Computed values

Calculations on BaPd2SnAs (P4/nmm) with r2SCAN meta-GGA yield an electrons per atom (filled shells, Sn 5p) of 2.8, a band centre from the Fermi level (filled shells, Sn 5p) of -2.87 eV, an electrons per atom (filled shells, As 4s) of 1.7, a band centre from the Fermi level (filled shells, As 4s) of -11.12 eV, an electrons per atom (filled shells, As 4p) of 3.9 and a band centre from the Fermi level (filled shells, As 4p) of -3.21 eV.

With r2SCAN meta-GGA, we obtain for Rb3Ca2F7 (I4/mmm, no. 139) an electron density of states mass of 0.57 m_e, an effective density of conduction states at 300 K of 1.1e+19 per cm³, a distance to the next conduction band of 1.30 eV, a hole mass of 16 m_e, a hole density of states mass of 16 m_e and an effective density of valence states at 300 K of 1.6e+21 per cm³.

Calculations on Pd8In2P (Immm, no. 71) with r2SCAN meta-GGA yield a permittivity at 633 nm (ε1) of -8.1 and a permittivity at 633 nm (ε2) of 18.

With r2SCAN meta-GGA, we obtain for VSb2 (I4/mcm, no. 140) a field gradient Vzz (V) of -1.52 ×10²¹ V/m², a field gradient's asymmetry (V) of 0.00, a quadrupole coupling size (V) of 1.91 MHz, a highest NQR line (V) of 0.409 MHz, a field gradient Vzz (Sb) of 10.1 ×10²¹ V/m² and a field gradient's asymmetry (Sb) of 0.48.

Calculations on AgPtAsS2 (Cmc21) with r2SCAN meta-GGA yield an elastic constant (C44) of 4.6 GPa, an elastic constant (C55) of 37.3 GPa and an elastic constant (C66) of 28.3 GPa.

With r2SCAN+rVV10, we obtain for C15H15AsMoO3Si (P-1, no. 2) an electrons per atom (filled shells, Mo 4d) of 5.2, a band centre from the valence band top (filled shells, Mo 4d) of -1.88 eV, an electrons per atom (filled shells, H 1s) of 0.6, a band centre from the valence band top (filled shells, H 1s) of -5.22 eV, an electrons per atom (filled shells, Si 3p) of 1.5 and a band centre from the valence band top (filled shells, Si 3p) of -3.15 eV.

Calculations on Ba2CrO3F (P4/nmm, no. 129) with r2SCAN+U yield an electron density of states mass of 8.5 m_e, an effective density of conduction states at 300 K of 6.2e+20 per cm³, a distance to the next conduction band of its spin of 0.00 eV, a hole mass of 3.4 m_e, a hole density of states mass of 5.8 m_e and an effective density of valence states at 300 K of 3.5e+20 per cm³.

With r2SCAN meta-GGA, we obtain for Sc3RhB7 (Cmcm, no. 63) an absorption of a small sphere in water (400 to 700 nm) of 13 μm²/μm³ and an absorption of a small sphere in water (700 to 1350 nm) of 6.7 μm²/μm³.